Q: What does r2SCAN give for a Ga atom (bonded to 5 O; 2.90 Å from the defect) at interstitial H (charge -1; as a hydroxyl; nearest metals Ga at 2.3 Å, Ga at 2.6 Å, In at 2.9 Å, Ga at 2.9 Å and Zn at 3.0 Å) in amorphous InGaZnO<sub>4</sub> cooled from the melt at 270 K/ps (remark: such values missed their lab check; a learned potential made the glass; metals trap two of the electrons, and in HSE06 such forms are almost never as stable as charge +1; includes a lasting rearrangement of the glass)?
A: The C_Q (e²qQ/h) of ⁷¹Ga is 18.9 MHz and the EFG asymmetry parameter η is 0.45.